Calculated properties

With optB88-vdW on rev-vdW-DF2 geometries, we obtain for an ordered monolayer of the thiol C2H6S (R-SH → RS* + ½ H2, R = ethyl) on unmodified tungsten (110) (remark: not checked against measurements; a small difference, which magnifies errors) a ΔE_rxn per additional molecule for a coverage change from 3.54 to 4.04 nm⁻² (exothermic if negative) of -2.0 eV and a ΔE_rxn per additional molecule for a coverage change from 4.04 to 4.72 nm⁻² (exothermic if negative) of -2.5 eV.
Calculations on oxygen interstitial migration in Al3Ti (space group I4/mmm) (fast-diffusion direction, little anisotropy, 1 bar O2 atmosphere, dilute-limit model excluding compound formation) with r2SCAN+rVV10 + harmonic transition-state theory on rescaled r2SCAN geometries and vibrations (remark: not checked against measurements; beyond the dilute limit, so only a formal value) yield a base-10 logarithm of the permeability in atoms per meter per second at 100 °C of 45.0, a base-10 logarithm of the permeability in atoms per meter per second at 400 °C of 32.9 and a base-10 logarithm of the permeability in atoms per meter per second at 800 °C of 27.5.
With B2GP-PLYP-D3(BJ)//ωB97X-D3(BJ), we obtain for dissociative electron ionisation of an isolated HOCO molecule into C(OH)⁺, atomic oxygen and 2 outgoing electrons (parent molecule: hydroxyformyl radical) (remark: not checked against measurements) a thermodynamic threshold energy at 0 K of 14.58 eV.
Calculations on 3C-SiC (F-43m) with Ga on 0.926% of the Si sites (4.5×10²⁰ cm⁻³) (periodic array of neutral dopants, at the undoped r2SCAN lattice, no spin-orbit coupling) with LAK on r2SCAN geometries (remark: the same calculation in HSE06 missed its lab check) yield a calculated bandgap shift of the undoped host with the same number of holes and a uniform compensating background of 0.012 eV, a conductivity effective mass of the undoped host with an equal hole concentration in jellium of 0.687 m₀ and an unscreened plasma frequency ħω_p (undoped host, same hole density, compensating jellium) of 0.948 eV.
With r2SCAN meta-GGA, we obtain for an aluminum dopant on a gallium site neighboring a tin dopant on an indium site (Al_Ga–Sn_In) in ZnGaInO4 (space group P2/m) (row-type Ga/Zn order, net charge +1, at the In position surrounded by 6 O between 2.17 and 2.23 Å away) (remark: such values missed their lab check) an initial-state ΔBE(O 1s) vs. defect-free crystal (single atom at r = 0.9 Å from defect center) of 0.46 eV, an initial-state ΔBE(O 1s) vs. defect-free crystal (single atom at r = 2.0 Å from defect center) of -0.01 eV, an O 1s binding-energy shift from the defect-free crystal in the initial-state approximation (average of 2 atoms 2.5 Å from the defect center) of 0.68 eV, an O 1s binding-energy shift from the defect-free crystal in the initial-state approximation (average of 2 atoms 2.9 Å from the defect center) of 0.01 eV, an O 1s binding-energy shift from the defect-free crystal in the initial-state approximation (average of 2 atoms 3.0 Å from the defect center) of 0.69 eV and an initial-state ΔBE(O 1s) vs. defect-free crystal (single atom at r = 3.7 Å from defect center) of 0.30 eV.
Calculations on tetragonal (P42/nmc) HfO2 with Sc on 6.25% of the cation sites and compensating vacancies on 1.56% of the O sites (clamped to the polar phase's (111) plane at -1% biaxial strain, in its own lowest orientation, one quasi-random Hf30Sc2O63 cell) with r2SCAN+rVV10 (remark: the tetragonal cell is distorted, and is tetragonal only on average) yield a mean net Bader charge of Sc of 2.12 e, a mean net Bader charge of Hf of 2.73 e and a mean net Bader charge of O of -1.37 e.
Calculations on interstitial O in amorphous In-Ga-Zn oxide (In:Ga:Zn = 1:2:1) (at a site where it rests at charge 0 as a peroxide ion, with O bonded to Zn at 2.03 Å, In at 2.17 Å, and O bonded to In at 2.18 Å, In at 2.25 Å, In at 2.52 Å) with HSE06 hybrid DFT (remark: a learned potential made the glass; not checked against measurements, and a related check on crystals missed; one site in one model) yield an E(0/2−) - E_VBM of 1.30 eV.
With ωB97M-V//ωB97X-D3(BJ), we obtain for gaseous IrCp(chd) (name: (1,3-cyclohexadiene)(cyclopentadienyl)iridium) (remark: not checked against measurements) a vertical ionization energy of 7.24 eV and an IE_ad of 6.74 eV.
Calculations on the dissociation of C3H4O4 into H⁺ and C3H3O4⁻ in aqueous solution (ligand, in any protonation state: malonate) with PBE0-D3(BJ)/SMD//B3LYP-D4 with 12 explicit outer waters (remark: the method's mean absolute error on like measurements is 1.6 log units; a structure keeps a stray imaginary mode) yield a −log₁₀ Ka (T = 25 °C) of 1.2.
With r2SCAN+rVV10, we obtain for the reaction Hf(NEtMe)4 → Hf(NEtMe)3* + NEtMe* (Hf(NEtMe)4 = tetrakis(ethylmethylamido)hafnium) at a full inhibitor layer of acetylacetone (enol) (bound by Hacac → C5H7O2* + ½ H2; 2.7 per nm²) on bare Cu(111) slab (simulation cell cross-section 1.48 nm²) (remark: not checked against measurements; a product has no bond to the surface, and might desorb; includes a rearrangement of the surface; the inhibitors move aside, over an unknown barrier) a reaction energy with the products still adsorbed, referenced to the separated reactants of -1.71 eV.
Calculations on gaseous InMe2(O2CH) (name: (formato)dimethylindium) with binary-encounter-Bethe (BEB) theory on Hartree-Fock orbitals with an ωB97M-V threshold (remark: not checked against measurements) yield a total electron impact ionisation cross-section at 10 eV of 0.0130 Å², a total electron impact ionisation cross-section at 12 eV of 0.324 Å², a total electron impact ionisation cross-section at 15 eV of 1.24 Å², a total electron impact ionisation cross-section at 20 eV of 4.03 Å², a total electron impact ionisation cross-section at 30 eV of 8.34 Å² and a total electron impact ionisation cross-section at 50 eV of 12.5 Å².
Calculations on the 10 O atoms (those within 4 Å of the defect) at an O vacancy (charge 0; the missing O was bonded to 3 Ga; nearest metals Ga at 1.5 Å, Ga at 1.6 Å, Ga at 2.3 Å, In at 3.1 Å and Ga at 3.4 Å) in non-crystalline In-Ga oxide of metal composition In:Ga = 1:5 with r2SCAN meta-GGA (remark: not checked against measurements; a learned potential made the glass) yield an average initial-state O 1s core-level binding energy shift relative to the same atoms in the defect-free structure of 0.11 eV.